We ran r2SCAN meta-GGA on NaAg₃O₂ (Ibam, No. 72) and found that its average self-force constant of Na is 73 N/m, its average self-force constant of Ag is 126 N/m and its average self-force constant of O is 162 N/m.
We ran r2SCAN+rVV10 on CuAlP₂S₆ (R3, No. 146) (at 300 K) and found that its median vg (heat carriers, highest-κ direction) is 3.2 km/s and its median lifetime of the phonons responsible for heat conduction along the easiest heat-flow direction is 18 ps.
When langasite-type Sr₃Al₃NbSi₂O₁₄ is calculated with r2SCAN meta-GGA, the powder SHG coefficient is 0.58 pm/V, the max. d_SHG (all polarizations parallel) is 0.84 pm/V and the Miller's delta is 0.062 pm/V.
When Cu₂NiSnO₄ (P2/m, No. 10) is calculated with r2SCAN+U, the first moment of the normalized copper partial phonon density of states is 160 cm^-1, the first moment of the normalized nickel partial phonon density of states is 226 cm^-1, the first moment of the normalized tin partial phonon density of states is 210 cm^-1 and the first moment of the normalized oxygen partial phonon density of states is 479 cm^-1.